Calculated properties

crystal  symmetry  functional  remark  result
monolayer GaSe on In(001)  -  r2SCAN+rVV10 with HSE06 band edges  this method failed a lab check: a barrier's change between two contacts, against spectra  barrier height ΦBn 0.695 eV; barrier height ΦBp 2.29 eV
I4/mmm Pt2Si(100) on Fdd2 Ba3P4(110)  -  r2SCAN+rVV10 with HSE06 band edges  this method failed a lab check: a barrier's change between two metals on one substrate  barrier height ΦBn 0.309 eV; barrier height ΦBp 0.761 eV
tetragonal InGaAs2(100) [zincblende (110)]/orthorhombic ScAlN2(010) [wurtzite (10-10)]  -  r2SCAN+rVV10  -  work of separation 1.30 J m⁻²; minimum interfacial distance 2.19 Å; interface dipole 2.20 eV
C5HfZr5  C2/m  DFT-r2SCAN  -  ρ_calc 7.41 g/cc; E_hull (compound itself excluded from the hull) 51 meV atom⁻¹; energy of cohesion 7.56 eV per atom; Fermi-level density of states 0.32 per eV per atom
CoHf on amorphous HfO2  -  DFT-r2SCAN  a learned potential made the glass; this method failed a lab check: effective work function on HfO₂  effective metal work function 3.66 eV
P-3m1 TiS2(0001) on Cmce Bi2TeO6(110)  -  r2SCAN+rVV10 with HSE06 band edges  -  valence band offset ΔEv (positive if lower in Bi2TeO6) 0.542 eV; conduction band offset ΔEc (positive if lower in Bi2TeO6) -1.81 eV
Os in contact with a-HfSiO4  -  r2SCAN with HSE06 band edges  a learned potential made the glass; doubtful  barrier height ΦBp 4.13 eV
cubic Na2O(110) on an orthorhombic SrBi2Ta2O9(100) substrate, lattice match 2  -  r2SCAN+rVV10 with HSE06 band edges  -  valence band offset ΔEv (positive if lower in SrBi2Ta2O9) 0.655 eV; conduction band offset ΔEc (positive if lower in SrBi2Ta2O9) 0.512 eV
hexagonal CrSb(10-10) contact to hexagonal WS2(0001)  -  r2SCAN+rVV10 with HSE06 band edges  this method failed a lab check: a barrier's change between two metals on one substrate  barrier height ΦBn 0.937 eV; barrier height ΦBp 0.567 eV
P4/nmm SmSF(001) on P63/mmc MoS2(0001)  -  r2SCAN+rVV10 with HSE06 band edges  4f levels left out  valence band offset ΔEv (positive if lower in MoS2) -1.52 eV; conduction band offset ΔEc (positive if lower in MoS2) -0.929 eV
cubic ScB12(100)/hexagonal Mg(10-10)  -  r2SCAN+rVV10  -  work of separation 2.74 J m⁻²; minimum interfacial distance 2.20 Å; Φ(ScB12) − Φ(Mg) 1.43 eV
InAs/In0.6875Ga0.3125As0.5625Sb0.4375 heterojunction, strained to GaSb (001)  -  HSE06 + spin-orbit coupling  -  conduction band offset ΔEc (positive if lower in InAs) 0.269 eV; valence band offset ΔEv (positive if lower in In0.6875Ga0.3125As0.5625Sb0.4375) -0.354 eV; theoretical bandgap of InAs 0.263 eV; theoretical bandgap of In0.6875Ga0.3125As0.5625Sb0.4375 0.178 eV
tetragonal TaRu(101)/cubic SrMnO3(110)  -  r2SCAN+rVV10  -  minimum interfacial distance 1.82 Å; interface dipole -0.881 eV
orthorhombic Ni3B(010)/cubic AlP(110)  -  r2SCAN+rVV10  this method failed a lab check: work of separation  work of separation 3.65 J m⁻²
W(110) coating on bixbyite-structured Y2O3(110)  -  r2SCAN+rVV10 with HSE06 band edges  -  barrier height ΦBn 1.94 eV
hexagonal AuSn(0001) contact to HfO2(010) (Pbca)  -  r2SCAN+rVV10 with HSE06 band edges  this method failed a lab check: a barrier's change between two metals on one substrate  barrier height ΦBn 2.38 eV; barrier height ΦBp 3.63 eV